DFT results

r2SCAN+rVV10 gives the etch step (*Ge)GeH3 + H(g) → *Ge• + GeH4(g) (H• breaking the last Ge-Ge back bond; once the site has reacted with 2 H2) on (111)-oriented germanium in which every top surface atom carries one H atom (cell area 1.25 nm²) (remark: its k-points omit Γ, so the gap may be too wide) a slab valence band maximum (VBM) including surface states, relative to vacuum, before reaction of -4.74 eV and a pre-reaction lowest unoccupied energy level of the slab with respect to vacuum of -3.20 eV.